DFT results

We ran r2SCAN on full-Heusler CrRu₂Ge(100) surface (outermost layer CrGe, subsurface 2 Ru) and found that its work function Φ is 3.5 eV.
When IrUSi₃(001) surface in I4mm (outermost layer Ir, subsurface 2 Si) is calculated with r2SCAN, the work function Φ is 4.5 eV.
We ran r2SCAN on the (0001) surface of Ta4AlC3 in P63/mmc (ending in Al over Ta) and found that its work function Φ is 4.4 eV.
When the (11-21) surface of GdAgSi in P-62m (ending in AgSi over Gd) is calculated with r2SCAN, the work function Φ is 3.8 eV.
We ran r2SCAN on the (132) surface of Sr13Rh2 in P-1 (ending in 2 Sr over Sr9Rh2) and found that its work function Φ is 2.6 eV.
When Y₈Ge₃AsTe₄(0001) surface in R3̄m (outermost layer a half layer of Te, subsurface 4 Y) is calculated with r2SCAN+rVV10, the work function Φ is 4.7 eV.
We ran r2SCAN on Sc₅SbS₄(010) surface in Immm (outermost layer Sc₅SbS₄, subsurface Sc₅SbS₄) and found that its work function Φ is 2.9 eV.
We ran r2SCAN on the (101) surface of Zr4CuP in P4/mcc (ending in 2 Zr over CuP) and found that its work function Φ is 3.4 eV.
We ran r2SCAN on Mg₉Si₅(101̄0) surface in P6₃/m (outermost layer a half layer of Si, subsurface 3 Mg) and found that its work function Φ is 3.8 eV.
We ran r2SCAN on Zn₄Ba₃Si₂(201̄) surface in C2/m (outermost layer a half layer of Zn, subsurface Ba) and found that its work function Φ is 2.7 eV.
In the lab, ZrSi2 (Cmcm) shows a work function of 3.9 eV (approximate mid-value of reported values). We ran r2SCAN on the (001) surface plane of ZrSi₂ (zirconium disilicide) in Cmcm (outermost layer ZrSi₂, subsurface ZrSi₂) and found that its work function Φ is 4.4 eV.
When the (111) surface of inverse Heusler Fe2CoSi in F-43m (ending in half a plane of Fe over Fe and Co) is calculated with r2SCAN, the work function Φ is 3.9 eV.